YInGa$_{2}$O$_{6}$ (P-3m1), +1.5% biaxial strain in the (0001) plane; PBEsol; volume 12.1 Å3/atom
rhombohedral lanthanum aluminate (R-3c), +3% biaxial strain in the (0001) plane; LDA (remark: without LO-TO splitting); maximum zone-center phonon frequency (no LO-TO splitting) 717 1/cm